Simulation summary

With hybrid DFT (HSE06), we obtain for PuFr2I6 (space group Fm-3m, No. 225) a calculated Eg^dir of 1.31 eV.